Calculated properties

When ruthenium at an interstitial site (Ru_i) in orthorhombic diantimony triselenide is calculated with DD-RSH-CAM (remark: a lower state may be missing; a further charge may be stable; this method missed its lab check), the lowest stable charge is -2 e.
When an arsenic-for-yttrium substitution (As_Y) in Y3Al5O12 garnet is calculated with r²SCAN with HSE06 band edges, the lowest stable charge is -2 e.
When carbon at an interstitial site (C_i) in ordered In0.25Al0.75As in P-43m, #215 (ordered phase of the alloy) is calculated with r²SCAN with HSE06 band edges (remark: a charge may not be stable; a lower state may be missing), the lowest stable charge is -2 e.
When a rhenium-for-gallium substitution (Re_Ga) in ordered Ga0.75Al0.25P in P-43m, #215 (ordered phase of the alloy) is calculated with DD-RSH-CAM, the lowest stable charge is -1 e.